Calculations on a neutral missing F atom (VF) in cesium sodium titanium fluoride Cs2NaTiF6 (Fm-3m) (30-atom cell) with r²SCAN yield a density of states N(E) averaged over approximately EF ± 0.4 eV of 0.281 states/eV per atom, a spin polarization near EF of 99.68 %, a total spin moment per cell of 4 μB and a highest spin magnetic moment among all atomic sites of 1.200 μB.
Calculations on Zr at the Ti position (ZrTi) in 1T-TiTe2 (1 in 9) with v2-sregTM yield a density of states N(E) averaged over approximately EF ± 0.4 eV of 0.487 states/eV per atom.
With GGA-PBEsol, we obtain for a neutral missing Sn atom (VSn) (site 1 of 3) in intermetallic Sr2CaZn3Sn4 (P-4m2) (30-atom cell) a density of states N(E) averaged over approximately EF ± 0.4 eV of 0.321 states/eV per atom.
With rVV10, we obtain for a neutral U-on-W antisite defect (UW) in uranium tungsten boride UWB4 (Cmmm) (24-atom cell) a density of states N(E) averaged over approximately EF ± 0.4 eV of 0.788 states/eV per atom, a spin polarization near EF of 7.31 % and a highest spin magnetic moment among all atomic sites of 0.746 μB.
With HSE, we obtain for Ag at the Rh position (AgRh) in intermetallic Ir5Rh (Amm2) (1 in 6) a density of states N(E) averaged over approximately EF ± 0.4 eV of 0.935 states/eV per atom.
Calculations on In4SSe2Te3 (Cm) with DFT-LDA yield a density of states N(E) averaged over approximately EF ± 0.4 eV of 0.200 states/eV per atom.
Calculations on the neutral Mg self-interstitial (Mg_i) in D019 Mg3Y (24-atom cell) with v2-sregTM yield a density of states N(E) averaged over approximately EF ± 0.4 eV of 0.646 states/eV per atom.
Calculations on As at the Te position (AsTe) in Y4GeBi2Te (P2/m) (1 in 4) with optB88-vdW yield a density of states N(E) averaged over approximately EF ± 0.4 eV of 0.250 states/eV per atom.
With HSEsol, we obtain for CaMgGa2 (P4/mmm) a density of states N(E) averaged over approximately EF ± 0.4 eV of 0.269 states/eV per atom.
Calculations on a neutral Zr vacancy in ScZrRuAg (P4mm) (32-atom cell) with r²SCAN yield a density of states N(E) averaged over approximately EF ± 0.4 eV of 0.633 states/eV per atom.
With r2SCAN+SOC, we obtain for a neutral In-on-Zn antisite defect (InZn) in intermetallic SrRhZnIn (R3m) (32-atom cell) (remark: doubtful: the average over energy may be far from the value at the Fermi level itself, and can even change the other way) a density of states N(E) averaged over approximately EF ± 0.4 eV of 0.524 states/eV per atom.
Calculations on the titanium cobalt arsenide TiCoAs (Pnma) with r2SCAN+rVV10 yield a density of states N(E) averaged over approximately EF ± 0.4 eV of 0.499 states/eV per atom.